Calculated properties

The etch step (*O)2SiF2 + HCl(g) → (*O)SiClF2 + *OH (HCl breaking the Si-O back bond; once the site has reacted with 1 HF) on low quartz SiO2(10-10) with 7.6 vicinal silanols per square nanometre (in-plane cell area of 1.31 nm²) was studied in HSE06-D3(BJ)//r²SCAN+rVV10 with a ωB97M-V cluster correction (remark: r2SCAN+rVV10 missed its lab check on barriers), where its activation barrier (from the adsorbed state) equals 1.59 eV, its transition-state energy (relative to the separated reactants) equals 1.22 eV and its reverse barrier equals 0.85 eV.
Within RPBE//r²SCAN+rVV10, the etch step (*N)3Si(NH2) + HF(g) → (*N)2SiF(NH2) + *NH (HF breaking the Si-N back bond) on a-Si3N4 surface at coverages of 4.3 nm⁻² for NH2 and 4.3 nm⁻² for NH (Si site with initial Si-N bond lengths of 1.73, 1.73, 1.79 and 1.79 Å, cleavage of the 1.79 Å bond, 1.16 nm² surface cell) (remark: r2SCAN+rVV10 missed its lab check on barriers; a higher saddle may lie on the way; its edge-sharing tetrahedra may be unusually reactive; one patch of a glass that a learned potential made; one site of one small amorphous model; the surface is metastable, as it has a lower form) is found to have an activation barrier (from the adsorbed state) of 1.05 eV and a transition-state energy (relative to the separated reactants) of 0.41 eV.